Calculated properties

crystal & case & theory & vertical ionization potential [eV] & first adiabatic ionization energy [eV] \\
\hline
gaseous PhNHMe & name: N-methylaniline & CCSD(T)//ωB97X-D3(BJ) & 7.67 & 7.41 \\